Simulation summary

formula	method	closest Ir contact distance at the base of the step [Å]	AIM atomic charge at the step's foot [e]	absolute value of the Hirshfeld magnetic moment at the step's foot [μ_B]
a single Au adatom at a B step (with a triangular microfacet) of Ir(111)	r2SCAN+rVV10	2.71	-0.12	0.00